Calculated properties

* conversion of [Zr(OH)₄(H₂O)₂] to [Zr(C₂H₂O₃)(OH)₂(H₂O)₃] in water with uptake of C₂H₄O₃ and release of H₂O, ligand, in any protonation state: glycolate: ωB97M-V/SMD//B3LYP-D4 with 12 explicit outer waters (remark: not checked against measurements, and ωB97M-V/SMD's mean absolute error on binding constants is 1.8 log units) log K value for the reaction at 25 °C 10.3, standard molar Gibbs energy of reaction at 25 °C -58.8 kJ/mol
* conversion of [ReO₃F(H₂O)₂] to [ReO₂F₂(OH)(H₂O)] in water with uptake of HF and release of H₂O: ωB97M-V/SMD//B3LYP-D4 with no outer waters (remark: not checked against measurements, and ωB97M-V/SMD's mean absolute error on binding constants is 8.1 log units) log K value for the reaction at 25 °C -1.7, standard molar Gibbs energy of reaction at 25 °C 9.6 kJ/mol
* substitution step from [Sb(OH)₄]⁻ to [Sb(C₂H₄NO₂)(OH)₃]⁻ in water (C₂H₅NO₂ consumed, H₂O released), ligand, in any protonation state: glycinate: ωB97M-V/SMD//B3LYP-D4 with 12 explicit outer waters plus a DLPNO-CCSD(T) correction found without them (remark: not checked against measurements, and ωB97M-V/SMD's mean absolute error on binding constants is 1.8 log units) log K value for the reaction at 25 °C 1.9
* the aqueous equilibrium [TaF3(OH)2(H2O)] + HF ⇌ [TaF4(OH)(H2O)] + H2O: LC-ωPBE-D3(BJ)/SMD//B3LYP-D4 with no outer waters (remark: not checked against measurements, and ωB97M-V/SMD's mean absolute error on binding constants is 8.1 log units) log K value for the reaction at 25 °C 8.9
* conversion of [MoO₂(O₂)₂]²⁻ and H₂O₂ to [MoO(O₂)₃]²⁻ and H₂O in the aqueous phase, ligand, in any protonation state: peroxide: ωB97M-V/C-PCM//B3LYP-D4 with no outer waters (remark: not checked against measurements, and ωB97M-V/SMD's mean absolute error on binding constants is 8.1 log units) log K value for the reaction at 25 °C 2.8
* conversion of [Zr(OH)₄(H₂O)₂] to [Zr(C₃H₂O₄)(OH)₂(H₂O)₃] in water with uptake of C₃H₄O₄ and release of H₂O, ligand, in any protonation state: malonate: PBE0-D3(BJ)/SMD//B3LYP-D4 with no outer waters (remark: not checked against measurements, and ωB97M-V/SMD's mean absolute error on binding constants is 8.1 log units) log K value for the reaction at 25 °C 8.8
* substitution step from [SiO(OH)₃]⁻ to [Si(C₂H₂O₃)(OH)₃]⁻ in water (C₂H₄O₃ consumed, H₂O released), ligand, in any protonation state: glycolate: ωB97M-V/SMD//B3LYP-D4 with 12 explicit outer waters plus a DLPNO-CCSD(T) correction found without them (remark: not checked against measurements, and ωB97M-V/SMD's mean absolute error on binding constants is 1.8 log units) log K value for the reaction at 25 °C 4.7
* the aqueous equilibrium [Ge(OH)4] + C2H5NO2 ⇌ [Ge(C2H4NO2)(OH)3(H2O)], ligand, in any protonation state: glycinate: ωB97M-V/SMD//B3LYP-D4 with no outer waters (remark: not checked against measurements, and ωB97M-V/SMD's mean absolute error on binding constants is 8.1 log units) log K value for the reaction at 25 °C -2.1, standard molar Gibbs energy of reaction at 25 °C 11.8 kJ/mol
* aqueous equilibrium [AsCl2(OH)] + Cl⁻ + H⁺ ⇌ [AsCl3(H2O)]: r2SCAN-D4/SMD//B3LYP-D4 with 12 explicit outer waters (remark: not checked against measurements, and ωB97M-V/SMD's mean absolute error on binding constants is 1.8 log units) log K value for the reaction at 25 °C -9.3
* ReO₃(OH)(H₂O) + HF = ReO₃F(H₂O)₂ (aqueous): r2SCAN-D4/SMD//B3LYP-D4 with 12 explicit outer waters (remark: not checked against measurements, and ωB97M-V/SMD's mean absolute error on binding constants is 1.8 log units; a species may have a lower form) log K value for the reaction at 25 °C 3.0
* aqueous equilibrium [Zr(OH)4(H2O)2] + HSO3⁻ + H⁺ ⇌ [Zr(SO3)(OH)2(H2O)4], ligand, in any protonation state: sulfite: LC-ωPBE-D3(BJ)/SMD//B3LYP-D4 with no outer waters and a literature proton hydration energy (remark: not checked against measurements, and ωB97M-V/SMD's mean absolute error on binding constants is 8.1 log units) log K value for the reaction at 25 °C 7.9
* the aqueous equilibrium [TaCl(OH)4(H2O)] + Cl⁻ + H⁺ ⇌ [TaCl2(OH)3(H2O)] + H2O: DLPNO-CCSD(T)/CBS//B3LYP-D4 plus ωB97M-V/SMD solvation with no outer waters and a literature proton hydration energy (remark: not checked against measurements, and ωB97M-V/SMD's mean absolute error on binding constants is 8.1 log units) log K value for the reaction at 25 °C 5.8
* aqueous equilibrium [CrO2F3]⁻ + HF ⇌ [CrOF4(OH)]⁻: r2SCAN-D4/SMD//B3LYP-D4 with no outer waters (remark: not checked against measurements, and ωB97M-V/SMD's mean absolute error on binding constants is 8.1 log units) log K value for the reaction at 25 °C -15.6
* reaction [WO₂(OH)₂(H₂O)₂] + C₃H₆O₃ ⇌ [WO(C₃H₄O₃)(OH)₂(H₂O)] + 2 H₂O in aqueous solution, ligand, in any protonation state: L-lactate: r2SCAN-D4/SMD//B3LYP-D4 with no outer waters (remark: not checked against measurements, and ωB97M-V/SMD's mean absolute error on binding constants is 8.1 log units) log K value for the reaction at 25 °C 5.2
* the aqueous equilibrium [TiOF(OH)3]²⁻ + HF ⇌ [TiOF2(OH)2]²⁻ + H2O: r2SCAN-D4/SMD//B3LYP-D4 with 12 explicit outer waters (remark: not checked against measurements, and ωB97M-V/SMD's mean absolute error on binding constants is 1.8 log units) log K value for the reaction at 25 °C 7.5
* substitution step from [MoO₃(OH)]⁻ to [MoO₃(C₆H₅O)]⁻ in water (C₆H₆O consumed, H₂O released), ligand, in any protonation state: phenolate: ωB97M-V/SMD//B3LYP-D4 with 12 explicit outer waters plus a DLPNO-CCSD(T) correction found without them (remark: not checked against measurements, and ωB97M-V/SMD's mean absolute error on binding constants is 1.8 log units) log K value for the reaction at 25 °C 0.5
* the aqueous equilibrium [Ge(OH)4] + C6H8O7 ⇌ [Ge(C6H6O7)(OH)2(H2O)] + H2O, ligand, in any protonation state: citrate: LC-ωPBE-D3(BJ)/SMD//B3LYP-D4 with no outer waters (remark: not checked against measurements, and ωB97M-V/SMD's mean absolute error on binding constants is 8.1 log units) log K value for the reaction at 25 °C -1.5
* substitution step from [SiO(OH)₃]⁻ to [Si(C₄H₄O₆)(OH)₃]⁻ in water (C₄H₆O₆ consumed, H₂O released), ligand, in any protonation state: L-tartrate: r2SCAN-D4/SMD//B3LYP-D4 with no outer waters (remark: not checked against measurements, and ωB97M-V/SMD's mean absolute error on binding constants is 8.1 log units) log K value for the reaction at 25 °C 10.7
* the aqueous equilibrium [Zr(OH)4(H2O)2] + H2O2 ⇌ [Zr(O2)(OH)2(H2O)2] + 2 H2O, ligand, in any protonation state: peroxide: PBE0-D3(BJ)/SMD//B3LYP-D4 with 12 explicit outer waters (remark: not checked against measurements, and ωB97M-V/SMD's mean absolute error on binding constants is 1.8 log units) log K value for the reaction at 25 °C 3.3
* reaction [TaO(OH)₃(H₂O)₂] + C₁₀H₁₆N₂O₈ ⇌ [Ta(C₁₀H₁₂N₂O₈)(OH)(H₂O)] + 4 H₂O in aqueous solution, ligand, in any protonation state: ethylenediaminetetraacetate: r2SCAN-D4/SMD//B3LYP-D4 with 12 explicit outer waters (remark: not checked against measurements, and ωB97M-V/SMD's mean absolute error on binding constants is 1.8 log units) log K value for the reaction at 25 °C 11.9
* [Hf(OH)₄(H₂O)₂](aq) + NCS⁻(aq) + H⁺(aq) ⇌ [Hf(NCS)(OH)₃(H₂O)₂](aq) + H₂O, ligand, in any protonation state: thiocyanate: ωB97M-V/SMD//B3LYP-D4 with no outer waters and a literature proton hydration energy (remark: not checked against measurements, and ωB97M-V/SMD's mean absolute error on binding constants is 8.1 log units) log K value for the reaction at 25 °C 8.0, standard molar Gibbs energy of reaction at 25 °C -45.4 kJ/mol
* reaction [Ti(OH)₄(H₂O)₂] + C₄H₆O₅ ⇌ [Ti(C₄H₃O₅)(OH)(H₂O)₂] + 3 H₂O in aqueous solution, ligand, in any protonation state: L-malate: ωB97M-V/C-PCM//B3LYP-D4 with no outer waters (remark: not checked against measurements, and ωB97M-V/SMD's mean absolute error on binding constants is 8.1 log units) log K value for the reaction at 25 °C 9.5
* [Sn(OH)₄(H₂O)₂](aq) + HSO₄⁻(aq) + H⁺(aq) ⇌ [Sn(SO₄)(OH)₂(H₂O)₃](aq) + H₂O, ligand, in any protonation state: sulfate: r2SCAN-D4/SMD//B3LYP-D4 with 12 explicit outer waters (remark: not checked against measurements, and ωB97M-V/SMD's mean absolute error on binding constants is 1.8 log units) log K value for the reaction at 25 °C 2.4
* aqueous equilibrium [Sb(OH)3] + H3PO4 + H2O ⇌ [Sb(H2PO4)(OH)2(H2O)2], ligand, in any protonation state: phosphate: r2SCAN-D4/SMD//B3LYP-D4 with no outer waters (remark: not checked against measurements, and ωB97M-V/SMD's mean absolute error on binding constants is 8.1 log units) log K value for the reaction at 25 °C 2.1
* reaction [Ti(OH)₄(H₂O)₂] + C₆H₆O₂ ⇌ [Ti(C₆H₄O₂)(OH)₂(H₂O)₂] + 2 H₂O in aqueous solution, ligand, in any protonation state: catecholate: ωB97M-V/SMD//B3LYP-D4 with no outer waters (remark: not checked against measurements, and ωB97M-V/SMD's mean absolute error on binding constants is 8.1 log units) log K value for the reaction at 25 °C 6.4, standard molar Gibbs energy of reaction at 25 °C -36.4 kJ/mol
* the aqueous equilibrium [TaO(OH)3(H2O)2] + C3H4O4 ⇌ [Ta(C3H2O4)(OH)3(H2O)] + 2 H2O, ligand, in any protonation state: malonate: PBE0-D3(BJ)/SMD//B3LYP-D4 with no outer waters (remark: not checked against measurements, and ωB97M-V/SMD's mean absolute error on binding constants is 8.1 log units) log K value for the reaction at 25 °C 9.4
* reaction [TaO(OH)₃(H₂O)₂] + C₂H₆O₂ ⇌ [Ta(C₂H₄O₂)(OH)₃(H₂O)] + 2 H₂O in aqueous solution, ligand, in any protonation state: ethylene glycol: ωB97M-V/SMD//B3LYP-D4 with 12 explicit outer waters (remark: not checked against measurements, and ωB97M-V/SMD's mean absolute error on binding constants is 1.8 log units) log K value for the reaction at 25 °C 5.1, standard molar Gibbs energy of reaction at 25 °C -29.4 kJ/mol
* the aqueous equilibrium [MoO2(OH)2(H2O)] + C4H6O6 ⇌ [MoO2(C4H5O6)(OH)(H2O)] + H2O, ligand, in any protonation state: L-tartrate: r2SCAN-D4/SMD//B3LYP-D4 with no outer waters (remark: not checked against measurements, and ωB97M-V/SMD's mean absolute error on binding constants is 8.1 log units) log K value for the reaction at 25 °C 2.1
* conversion of [HfF(OH)₃(H₂O)₂] to [HfF₂(OH)₂(H₂O)₂] in water with uptake of HF and release of H₂O: DLPNO-CCSD(T)/CBS//B3LYP-D4 plus ωB97M-V/SMD solvation with no outer waters (remark: not checked against measurements, and ωB97M-V/SMD's mean absolute error on binding constants is 8.1 log units) log K value for the reaction at 25 °C 11.1
* conversion of [Hf(OH)₄(H₂O)₂] to [Hf(C₂H₂O₃)(OH)₂(H₂O)₃] in water with uptake of C₂H₄O₃ and release of H₂O, ligand, in any protonation state: glycolate: PBE0-D3(BJ)/SMD//B3LYP-D4 with 12 explicit outer waters (remark: not checked against measurements, and ωB97M-V/SMD's mean absolute error on binding constants is 1.8 log units) log K value for the reaction at 25 °C 6.9
* substitution step from [SiO(OH)₃]⁻ to [Si(H₂SiO₄)(OH)₃]⁻ in water (H₄SiO₄ consumed, H₂O released), ligand, in any protonation state: silicate: PBE0-D3(BJ)/SMD//B3LYP-D4 with 12 explicit outer waters (remark: not checked against measurements, and ωB97M-V/SMD's mean absolute error on binding constants is 1.8 log units) log K value for the reaction at 25 °C 2.4
* proton-assisted ligand exchange of aqueous [MoOCl₂(H₂O)₃] with Cl⁻ ([MoOCl₂(H₂O)₃] + Cl⁻ + H⁺ ⇌ [MoCl₃(OH)(H₂O)₂] + H₂O): PBE0-D3(BJ)/SMD//B3LYP-D4 with 12 explicit outer waters (remark: not checked against measurements, and ωB97M-V/SMD's mean absolute error on binding constants is 1.8 log units) log K value for the reaction at 25 °C 0.3